Task: estimate the GGA-PBEsol result for perovskite SrZrO3 with 1 Bi and 1 K for Sr per 8 formula units (lowest-energy configuration found, zero stress, space group P1, pseudocubic axes with a ≤ b ≤ c) (remark: not checked against measurements; functionals give different space groups; the cell is polar, so this may be a frozen ferroelectric's response; includes local shifts around the defects).
Answer: ionic polarization from formal charges 7.9 μC/cm²

Q: What does GGA-PBEsol give for Al-doped rutile TiO2 with 2 Al replacing Ti and 1 O vacancy per 8 formula units (coherent epitaxial (101) film on RuO2, most stable of the arrangements tested, P1 structure, in the ideal rutile frame) (remark: not checked against measurements; the film keeps a shear from its dopants' order; undoped rutile TiO2 comes out much too soft; includes local shifts around the defects)?
A: The ionic polarization from formal charges is 12.7 μC/cm².

Task: estimate the r²SCAN+rVV10 result for perovskite SrZrO3:Y,F (1 Y_Zr + 1 F_O per 8 f.u.) (lowest-energy configuration found, zero stress, space group P1, pseudocubic axes with a ≤ b ≤ c) (remark: not checked against measurements; the cell is polar, so this may be a frozen ferroelectric's response; includes local shifts around the defects).
Answer: ionic polarization from formal charges 1.4 μC/cm²

Q: What does GGA-PBEsol give for Be/W co-substituted anatase TiO2 with 1 Be and 1 W on the Ti sublattice per 16 f.u. (space group P1, fully optimized lattice, most stable atomic arrangement found, axes referred to ideal anatase with a ≤ b) (remark: not checked against measurements; the cell is polar, so this may be a frozen ferroelectric's response; includes local shifts around the defects)?
A: The ionic polarization from formal charges is 6.2 μC/cm².

Q: What does LDA give for anatase TiO2 with 1 Er for Ti and 1 Ta for Ti in 16 formula units (lowest arrangement found, stress-free, space group P1, the ideal anatase cell's axes a ≤ b) (remark: not checked against measurements; the cell is polar, so this may be a frozen ferroelectric's response; includes local shifts around the defects)?
A: The ionic polarization from formal charges is 1.6 μC/cm².

Task: estimate the LDA result for perovskite SrTiO3 with 2 Na for Sr and 2 Ta for Ti in 8 formula units (one quasi-random cell, stress-free, space group Cm, pseudocubic axes a ≤ b ≤ c) (remark: not checked against measurements; the cell is polar, so this may be a frozen ferroelectric's response; omits the quantum motion that keeps real SrTiO3 non-polar; includes local shifts around the defects).
Answer: ionic polarization from formal charges 12.1 μC/cm²

Q: What does LDA give for perovskite BaTiO3:Na,F (1 Na_Ba + 1 F_O per 8 f.u.) (zero-stress geometry with Cm symmetry, lowest-energy atomic arrangement found, axes chosen so that a_pc ≤ b_pc ≤ c_pc) (remark: not checked against measurements; functionals give different space groups; the cell is polar, so this may be a frozen ferroelectric's response; includes local shifts around the defects)?
A: The ionic polarization from formal charges is 16.7 μC/cm².

Task: estimate the GGA-PBEsol result for perovskite CaTiO3:Na,Ta (2 Na_Ca + 2 Ta_Ti per 8 f.u.) (one quasirandom arrangement, vanishing stress tensor, sp. gr. P1, pseudocubic directions labeled so that a ≤ b ≤ c) (remark: not checked against measurements; the perovskite cell's tilts and polarity may come from its cation order; the cell is polar, so this may be a frozen ferroelectric's response; includes local shifts around the defects).
Answer: ionic polarization from formal charges 16.2 μC/cm²

Q: What does GGA-PBEsol give for a perovskite BaTiO3/BaZrO3 (110) superlattice (2 and 2 cation planes in turn, stress-free, space group Pma2, pseudocubic axes a ≤ b) (remark: not checked against measurements; the cell is polar, so this may be a frozen ferroelectric's response)?
A: The ionic polarization from formal charges is 15.7 μC/cm².

Task: estimate the GGA-PBEsol result for a perovskite SrTiO3/SrZrO3 (110) superlattice (2/2 superlattice, fully relaxed, space group Pc, pseudocubic axes with a ≤ b) (remark: not checked against measurements; the cell is polar, so this may be a frozen ferroelectric's response; omits the quantum motion that keeps real SrTiO3 non-polar).
Answer: ionic polarization from formal charges 13.2 μC/cm²

Task: estimate the GGA-PBEsol result for (Be, Sb) co-doped rutile TiO2 with 1 Be and 2 Sb on Ti sites in 16 formula units (space group P1, lowest-energy configuration sampled, fully relaxed at zero pressure, a ≤ b in the parent rutile frame) (remark: not checked against measurements; the rutile cell is partly reconstructed; the rutile cell can't hold a distortion that may lower it; the cell is polar, so this may be a frozen ferroelectric's response; undoped rutile TiO2 comes out much too soft; includes local shifts around the defects).
Answer: ionic polarization from formal charges 9.9 μC/cm²

Q: What does LDA give for Bi/Ta co-substituted anatase TiO2 with 1 Bi and 1 Ta on the Ti sublattice per 16 f.u. (space group P1, fully optimized lattice, most stable atomic arrangement found, axes referred to ideal anatase with a ≤ b) (remark: not checked against measurements; the cell is polar, so this may be a frozen ferroelectric's response; includes local shifts around the defects)?
A: The ionic polarization from formal charges is 4.5 μC/cm².

Task: estimate the LDA result for perovskite BaTiO3 with 1 Nb for Ti and 1 N for O in 8 formula units (lowest arrangement found, stress-free, space group Cm, pseudocubic axes a ≤ b ≤ c) (remark: not checked against measurements; the cell is polar, so this may be a frozen ferroelectric's response; includes local shifts around the defects).
Answer: ionic polarization from formal charges 20.3 μC/cm²

Q: What does r²SCAN+rVV10 give for perovskite BaZrO3 with 1 Bi and 1 K for Ba per 8 formula units (cell relaxed to zero stress, most favorable configuration found, in space group Pm, pseudocubic coordinate system with a ≤ b ≤ c) (remark: not checked against measurements; the cell is polar, so this may be a frozen ferroelectric's response; includes local shifts around the defects)?
A: The ionic polarization from formal charges is 15.6 μC/cm².

Task: estimate the r²SCAN+rVV10 result for (P, Li) co-doped rutile TiO2 with 3 P and 1 Li on Ti sites in 16 formula units (space group P1, lowest-energy configuration sampled, fully relaxed at zero pressure, a ≤ b in the parent rutile frame) (remark: not checked against measurements; the rutile cell can't hold a distortion that may lower it; the cell is polar, so this may be a frozen ferroelectric's response; undoped rutile TiO2 comes out much too soft; includes local shifts around the defects).
Answer: ionic polarization from formal charges 39.0 μC/cm²